{"formula": "O at the (10-11)[1-210] symmetric tilt grain boundary in hcp Ru", "case": "interstitial, 1.52 solute atoms per nm²", "xc": "r²SCAN", "shortest O–Ru interatomic distance [Å]": 1.92, "O solute Bader net charge [e]": -0.99, "normal expansion relative to the clean grain boundary [Å]": 0.09}